## yttrium germanide (Y4Ge) in #139
DFT-r2SCAN results
ΔHf: -0.20 eV atom⁻¹

## tantalum molybdenum oxide (TaMoO) in #4
DFT-r2SCAN results
ΔHf: -1.42 eV atom⁻¹

## Ca3C3Se in #187
DFT-r2SCAN results
ΔHf: -0.77 eV atom⁻¹

## yttrium silver tantalum telluride (YAgTa2Te6) in #143
r2SCAN+rVV10 results
ΔHf: -0.63 eV atom⁻¹

## La4CuP4O in #12
r2SCAN+rVV10 results
ΔHf: -1.82 eV atom⁻¹

## CuZnIn intermetallic in #74
r2SCAN+rVV10 results
ΔHf: -0.01 eV atom⁻¹

## lithium vanadium oxide (LiV2O4) in #227
r2SCAN+U results
ΔHf: -2.49 eV atom⁻¹

## CuSiO3 in Pmma
r2SCAN+U results
ΔHf: -2.16 eV atom⁻¹